Calculations on NaSb2O2Cl3 [C2/m] with r2SCAN+rVV10 yield a ρ_calc of 3.72 g/cc and a cohesive energy per atom of 3.54 eV per atom.
With r2SCAN, we obtain for Pt2Ca [P63/mmc, no. 194] a ρ_calc of 12.71 g/cc, an E_compound − E_competing phases of 62 meV atom⁻¹, a cohesive energy per atom of 5.44 eV per atom and a density of states at the Fermi level of 0.46 per eV per atom.
With r2SCAN, we obtain for Mg3Sb [Pm-3m, no. 221] a ρ_calc of 3.60 g/cc, an E_compound − E_competing phases of 122 meV atom⁻¹ and a density of states at the Fermi level of 0.39 per eV per atom.
With r2SCAN, we obtain for ThCaB2N2 [Amm2, no. 38] a ρ_calc of 6.88 g/cc, an E_compound − E_competing phases of 79 meV atom⁻¹, a cohesive energy per atom of 6.18 eV per atom and a density of states at the Fermi level of 0.29 per eV per atom.
Calculations on PbPoO3 [P41, no. 76] with r2SCAN yield a ρ_calc of 8.94 g/cc, an E_compound − E_competing phases of 47 meV atom⁻¹ and a cohesive energy per atom of 3.81 eV per atom.
Calculations on orthorhombic perovskite samarium scandate with r2SCAN yield a ρ_calc of 6.37 g/cc and an E_compound − E_competing phases of -25 meV atom⁻¹.
Calculations on AgBiSeS [Cc] with r2SCAN+D4 yield a ρ_calc of 7.44 g/cc and an E_compound − E_competing phases of 34 meV atom⁻¹.
With r2SCAN+rVV10, we obtain for SrSnF4 [P4/nmm] a ρ_calc of 4.45 g/cc and a cohesive energy per atom of 4.82 eV per atom.
With r2SCAN+U, we obtain for CeMoBO6 [P21/c] a ρ_calc of 4.98 g/cc and an E_compound − E_competing phases of 5 meV atom⁻¹.
With r2SCAN, we obtain for Rh3In2Se2 [R-3m] a ρ_calc of 8.80 g/cc, an E_compound − E_competing phases of 7 meV atom⁻¹, a cohesive energy per atom of 4.26 eV per atom and a density of states at the Fermi level of 0.48 per eV per atom.
With r2SCAN, we obtain for Sn3SeS2 [Ama2, no. 40] a ρ_calc of 5.17 g/cc, an E_compound − E_competing phases of 21 meV atom⁻¹ and a cohesive energy per atom of 3.49 eV per atom.
Calculations on bismuth monochloride (BiCl) [C2/m, no. 12] with r2SCAN+rVV10 yield a ρ_calc of 6.55 g/cc, an E_compound − E_competing phases of 26 meV atom⁻¹ and a cohesive energy per atom of 2.72 eV per atom.
With r2SCAN, we obtain for Pb7Ca2F18 [P42/mnm, no. 136] a ρ_calc of 7.02 g/cc, an E_compound − E_competing phases of 12 meV atom⁻¹ and a cohesive energy per atom of 4.39 eV per atom.
With PBEsol, we obtain for BeLi2Ge [R3m, no. 160] a ρ_calc of 2.89 g/cc and a density of states at the Fermi level of 0.05 per eV per atom.
With r2SCAN+rVV10, we obtain for RbSn2F5 [Fmm2] a ρ_calc of 4.93 g/cc, an E_compound − E_competing phases of 7 meV atom⁻¹ and a cohesive energy per atom of 4.15 eV per atom.
Calculations on Pd5CsSbS2 [P4/mmm, no. 123] with PBEsol yield a ρ_calc of 8.09 g/cc and a density of states at the Fermi level of 0.37 per eV per atom.
With r2SCAN+rVV10, we obtain for PbZrBr2 [P-3m1] a ρ_calc of 7.00 g/cc, an E_compound − E_competing phases of 79 meV atom⁻¹, a cohesive energy per atom of 4.07 eV per atom and a density of states at the Fermi level of 0.26 per eV per atom.
With r2SCAN, we obtain for SnTi2Bi4O12 [R3, no. 146] a ρ_calc of 8.20 g/cc, an E_compound − E_competing phases of 64 meV atom⁻¹ and a cohesive energy per atom of 4.93 eV per atom.
Calculations on GaLiF3 [P-1, no. 2] with r2SCAN yield a ρ_calc of 3.54 g/cc, an E_compound − E_competing phases of 27 meV atom⁻¹ and a cohesive energy per atom of 4.22 eV per atom.
Calculations on half-Heusler MgCuBi [F-43m] with r2SCAN yield a ρ_calc of 7.66 g/cc, an E_compound − E_competing phases of 29 meV atom⁻¹, a cohesive energy per atom of 2.78 eV per atom and a density of states at the Fermi level of 0.15 per eV per atom.
Calculations on LiTlSe [P4/nmm] with LDA yield a ρ_calc of 7.30 g/cc.
With r2SCAN+rVV10, we obtain for CsTaSeF4 [P4] a ρ_calc of 5.09 g/cc and a cohesive energy per atom of 5.12 eV per atom.
With r2SCAN+rVV10, we obtain for ZnSrSb2 [Pnma, no. 62] a ρ_calc of 5.96 g/cc, an E_compound − E_competing phases of -13 meV atom⁻¹, a cohesive energy per atom of 3.00 eV per atom and a density of states at the Fermi level of 0.05 per eV per atom.
Calculations on Th3LiAsO5 [P4/nmm, no. 129] with r2SCAN yield a ρ_calc of 8.99 g/cc, an E_compound − E_competing phases of 0 meV atom⁻¹ and a cohesive energy per atom of 7.11 eV per atom.
Calculations on Hg(NH2)Cl [Pmma] with r2SCAN+D3 yield a ρ_calc of 5.58 g/cc and an E_compound − E_competing phases of 123 meV atom⁻¹. In experiments on Hg(NH2)Cl (Pmm2), the density is 5.7 g/cm³ (powder, direct density measurement).
Calculations on CuIrZr2 [Fm-3m, no. 225] with PBE yield a ρ_calc of 10.20 g/cc, an E_compound − E_competing phases of 43 meV atom⁻¹, a cohesive energy per atom of 6.33 eV per atom and a density of states at the Fermi level of 0.87 per eV per atom.
With r2SCAN, we obtain for Sr2AuO3 [C2/m] a ρ_calc of 7.17 g/cc, an E_compound − E_competing phases of 67 meV atom⁻¹ and a cohesive energy per atom of 4.69 eV per atom.
With r2SCAN, we obtain for NbBe7O9F [P2, no. 3] a ρ_calc of 3.65 g/cc and a cohesive energy per atom of 6.28 eV per atom.
With r2SCAN, we obtain for Hg2SrK [Fm-3m, no. 225] a ρ_calc of 6.73 g/cc, an E_compound − E_competing phases of 98 meV atom⁻¹, a cohesive energy per atom of 1.22 eV per atom and a density of states at the Fermi level of 0.94 per eV per atom.
Calculations on AgBr2 [C2/m] with r2SCAN+D4 yield a ρ_calc of 5.34 g/cc and a density of states at the Fermi level of 0.67 per eV per atom.
Calculations on Li2Ge2S5 [Cmc21, no. 36] with r2SCAN yield a ρ_calc of 2.70 g/cc, an E_compound − E_competing phases of 7 meV atom⁻¹ and a cohesive energy per atom of 3.67 eV per atom.
With r2SCAN, we obtain for AlCa [P21/m, no. 11] a ρ_calc of 2.06 g/cc, a cohesive energy per atom of 3.09 eV per atom and a density of states at the Fermi level of 0.252 per eV per atom.